[r2SCAN+rVV10] α-cristobalite SiO2(101) with 4.9 single silanols per nm², reaction O-SiMe3* + AlMe3 → O-AlMe2* + SiMe4 (inhibitor's displacement; following O-H* + SiMe3(NMe2) → O-SiMe3* + HNMe2; the grafted Si is bonded to one O of the surface), 1.63 nm² cell: length of the new Al-O bond in the product = 1.74 Å